Compound & Symmetry & System & Theory & Result \\
\hline
chalcostibite CuSbS2 & Pnma & -1.6% biaxial strain in the (001) plane & hybrid DFT (HSE06) & longest Cu bond length in the first coordination shell 2.326 Å; out-of-plane strain ε$_{⊥}$ for the (001) orientation 1.267 % \\
Zn$_{6}$Au$_{2}$CuNb$_{3}$ & Cmmm & - & DFT (r2SCAN) & longest Cu bond length in the first coordination shell 2.779 Å \\